Computed values

monoclinic As2Se3, Hf_As, 4e position, CN = 3 (Se), average neighbour distance 2.42 Å by DD-RSH-CAM (remark: spin-orbit coupling matters here, and is left out; less sure for a partly filled d or f shell; a charge may not be stable; this method missed its lab check) => transition level below conduction band (-1/-2) 0.27 eV
one F atom replacing one O atom in amorphous Ga-Zn oxide (Ga:Zn atomic ratio 5:1), mean of 11 sites, 3 Ga neighbours of the replaced O by hybrid DFT (HSE06) (remark: a learned potential made the glass; not checked against measurements) => transition level below conduction band (+1/-1) -0.04 eV
Al7BN8 (No. 8), Zn_i, ordered phase of the alloy by r2SCAN with HSE06 band edges (remark: a lower state may be missing; the guest may have taken a host atom's site; the host's gap may be too narrow) => transition level below conduction band (+1/0) 1.83 eV
oxygen interstitial (O_i) in a-In-Ga-Zn-O with In:Ga:Zn = 10:1:1, at the position where it settles into a peroxide moiety at charge 0, one O bridging In atoms at 2.17 and 2.21 Å, the other bridging In atoms at 2.16 and 2.24 Å by HSE06 (relaxed in HSE06) (remark: a learned potential made the glass; not checked against measurements, and a related check on crystals missed; one site in one model) => transition level below conduction band (-1/-2) 0.83 eV, transition level above valence band (-1/-2) 1.27 eV